Compound  Symmetry  Method  Result
InPtPd₃  P-1  r²SCAN  partial DOS of Pd 4d states at E_F per eV and Pd atom 0.42; partial DOS of Pt 5d states at E_F per eV and Pt atom 0.61; partial DOS of In 5s states at E_F per eV and In atom 0.043; partial DOS of In 5p states at E_F per eV and In atom 0.29
CsTlAgCl3  P21/m  r2SCAN+rVV10  average Bader volume per Cs atom 37.0 Å³; average Bader volume per Tl atom 31.1 Å³; average Bader volume per Ag atom 22.4 Å³; average Bader volume per Cl atom 32.2 Å³
Pb2BrCl3  P3m1  r2SCAN+rVV10 shifted to the HSE06 gap  photon energy hν at the 1 per micron onset of direct absorption 4.12 eV; calculated absorption threshold measured from the band-gap energy 0.50 eV; photon energy hν at the 10 per micron onset of direct absorption 4.64 eV; optical absorption coefficient for vertical transitions at a wavelength of 589 nm 0.00 per μm; theoretical maximum power conversion efficiency of a 0.5 μm thick solar cell from direct absorption 0.2 %
Sr2RuGa6  P-3m1  r²SCAN  bare plasma frequency ω_pl 3.39 eV; rms band velocity at the Fermi level 5.47 ×10⁵ m/s; ρλ 25.0 ×10⁻¹⁶ Ω m²; minimum plasma energy ħω_p 3.19 eV; maximum plasma energy ħω_p 3.76 eV; electrical resistivity times electron mean free path (ρ·λ) for transport along the best axis 20.6 ×10⁻¹⁶ Ω m²